With HSE, we obtain for ordered Hf$_{0.125}$Zr$_{0.875}$N in Fm$\bar{3}$m a theoretical band gap E$_{g}$ of 0.0 eV.

Calculations on Ag$_{2}$HgSe$_{2}$SiTe$_{2}$ in C2 with HSE06 with spin-orbit coupling yield an offset of the lowest direct bandgap above the fundamental bandgap (HSE06 hybrid functional with spin–orbit interaction) of 0.00 eV and an E$_{g}$(HSE06) − E$_{g}$(HSE06+SOC) of 0.15 eV.